DFT results

| Formula | Case | Functional | Bader partial charge q on one hafnium atom lying 2.8 Å from the defect center [e] | q_Bader(Hf) averaged over 2 atoms 2.9 Å from the defect center [e] | Bader partial charge q on one oxygen atom lying 3.2 Å from the defect center [e] | q_Bader(Hf) averaged over 2 atoms 3.3 Å from the defect center [e] |
|---|---|---|---|---|---|---|
| monoclinic HfO2 | Ta interstitial (Ta_i), charge +1 | r2SCAN | 2.55 | 2.55 | -1.36 | 2.64 |